DFT results

When CoCd [P6/mmm] (spins parallel) is calculated with LDA, the total magnetic moment per atom is 0.62 μB per atom.
When MnNi₅ [P6̄2m] (-2.25% biaxial strain in the (0001) plane) is calculated with HSE12s, the total magnetic moment per atom is 1.58 μB per atom.
When vanadium dioxide [Cmcm] (+0.75% biaxial strain in the (001) plane) is calculated with r²SCAN, the total magnetic moment per atom is 0.33 μB per atom.
When MnRu₂PdCo₂ [P4mm] (on the lattice of MnFe2PdCo2) is calculated with r2SCAN+rVV10 (remark: doubtful: it relaxed to a cell whose proportions differ from the given one's by over 8%), the total magnetic moment per atom is 1.92 μB per atom.